Calculated properties

Within r2SCAN, Sr$_4$GeN$_4$ (space group P2$_1$/c) (for T = 300 K) is found to have a κ$_L$ of 1.9 W/m·K, a κ$_L$ (isotopically pure) of 1.9 W/m·K, a lattice contribution to the thermal conductivity with 100 nm grains of 1.5 W/m·K, a thermal diffusivity due to phonons of 0.97 mm²/s, a C$_V$ of 1.93 MJ/(m³ K) and a heat-capacity-weighted anharmonic linewidth (% of frequency) of 2.8. the cobalt aluminum oxide Co$_2$AlO$_4$ (space group Imma) (for T = 300 K) was studied in r2SCAN+U, where its κ$_L$ equals 43 W/m·K, its κ$_L$ (isotopically pure) equals 43 W/m·K, its lattice contribution to the thermal conductivity with 100 nm grains equals 19 W/m·K, its thermal diffusivity due to phonons equals 14 mm²/s, its C$_V$ equals 3.00 MJ/(m³ K) and its heat-capacity-weighted anharmonic linewidth (% of frequency) equals 0.52. erbium oxyselenide (space group P-3m1) (for T = 600 K) was studied in r2SCAN, where its phononic part of the thermal conductivity for heat flow along the crystallographic a axis equals 8.1 W/m·K, its κ$_{ph}$ ∥ b equals 8.1 W/m·K and its lattice thermal conductivity along the c axis equals 5.0 W/m·K. Within r2SCAN, the hafnium tin oxide HfSnO$_4$ (space group I-4m2) (for T = 300 K) is found to have a κ$_L$ of 21 W/m·K, a κ$_L$ (isotopically pure) of 21 W/m·K, a lattice contribution to the thermal conductivity with 100 nm grains of 13 W/m·K, a thermal diffusivity due to phonons of 9.2 mm²/s, a C$_V$ of 2.26 MJ/(m³ K) and a heat-capacity-weighted anharmonic linewidth (% of frequency) of 1.0.